{"formula": "a 4-layer stack of InSe in AbbA BccB AbbA BccB stacking", "case": "sites lettered from the bottom, anions in capitals, doped by two symmetric gates, carriers at 300 K, atoms held fixed, steps are vacuum above minus below, each extrapolated to the plane midway between the outermost atoms", "xc": "rev-vdW-DF2 with spin-orbit coupling", "remark": "the same calculation in r2SCAN+rVV10 missed its lab check", "electrostatic potential step with 3×10¹³ electrons per cm² [mV]": -11.7}